Simulation summary

r2SCAN+rVV10 run on cubic Cd1 Pt1 Sn1 [F-43m] finished: hyperbolic window width ΔE = 0.00 eV, metric chroma (C*) = 37, lightness in CIE L*a*b* colour space = 83, colour coordinate a* = 8, b* = 36, minimum principal-axis plasma energy ħω_p,min = 7.69 eV
r2SCAN meta-GGA run on tetragonal Nb1 Pt1 [P4/mmm] finished: hyperbolic window width ΔE = 0.00 eV, metric chroma (C*) = 6, lightness in CIE L*a*b* colour space = 83, colour coordinate a* = 0.00, b* = 6, minimum principal-axis plasma energy ħω_p,min = 6.34 eV
r2SCAN meta-GGA run on tetragonal Hf1 Sb1 V1 [I4/mmm] finished: hyperbolic window width ΔE = 0.00 eV, metric chroma (C*) = 6, lightness in CIE L*a*b* colour space = 75, colour coordinate a* = -2, b* = 6, minimum principal-axis plasma energy ħω_p,min = 2.43 eV
r2SCAN meta-GGA run on orthorhombic Ca1 Ga1 Ge1 Ni1 [Cmcm] finished: hyperbolic window width ΔE = 0.00 eV, metric chroma (C*) = 12, lightness in CIE L*a*b* colour space = 76, colour coordinate a* = 0.00, b* = 12, minimum principal-axis plasma energy ħω_p,min = 4.55 eV
r2SCAN+rVV10 run on tetragonal Sb5 Si3 Zr4 [P-4m2] finished: hyperbolic window width ΔE = 0.00 eV, metric chroma (C*) = 3, lightness in CIE L*a*b* colour space = 78, colour coordinate a* = -3, b* = 0.00, minimum principal-axis plasma energy ħω_p,min = 1.79 eV
r2SCAN meta-GGA run on hexagonal Ca1 Ga1 Sn1 [P63/mmc] finished: hyperbolic window width ΔE = 0.00 eV, metric chroma (C*) = 1, lightness in CIE L*a*b* colour space = 81, colour coordinate a* = 1, b* = 0.00, minimum principal-axis plasma energy ħω_p,min = 1.60 eV
r2SCAN meta-GGA run on rhombohedral Ge1 Li3 [R-3m] finished: hyperbolic window width ΔE = 0.00 eV, metric chroma (C*) = 10, lightness in CIE L*a*b* colour space = 62, colour coordinate a* = 0.00, b* = -10, minimum principal-axis plasma energy ħω_p,min = 4.52 eV
r2SCAN meta-GGA run on T2-Ta5SiB2 finished: hyperbolic window width ΔE = 0.00 eV, metric chroma (C*) = 3, lightness in CIE L*a*b* colour space = 76, colour coordinate a* = 2, b* = 3, minimum principal-axis plasma energy ħω_p,min = 3.54 eV
r2SCAN meta-GGA run on orthorhombic Ni3 Zn5 [Cmmm] finished: hyperbolic window width ΔE = 0.00 eV, metric chroma (C*) = 9, lightness in CIE L*a*b* colour space = 73, colour coordinate a* = 9, b* = 1, minimum principal-axis plasma energy ħω_p,min = 5.22 eV
r2SCAN meta-GGA run on tetragonal Al2 Ga3 Sc1 [P4mm] finished: hyperbolic window width ΔE = 0.00 eV, metric chroma (C*) = 2, lightness in CIE L*a*b* colour space = 90, colour coordinate a* = -1, b* = -2, minimum principal-axis plasma energy ħω_p,min = 4.06 eV
r2SCAN meta-GGA run on cubic Rh7 Ti1 [Fm-3m] finished: hyperbolic window width ΔE = 0.00 eV, metric chroma (C*) = 3, lightness in CIE L*a*b* colour space = 89, colour coordinate a* = -1, b* = 3, minimum principal-axis plasma energy ħω_p,min = 7.11 eV
r2SCAN+rVV10 run on C49 hafnium disilicide [Cmcm] finished: hyperbolic window width ΔE = 0.00 eV, metric chroma (C*) = 1, lightness in CIE L*a*b* colour space = 78, colour coordinate a* = 0.00, b* = 1, minimum principal-axis plasma energy ħω_p,min = 2.69 eV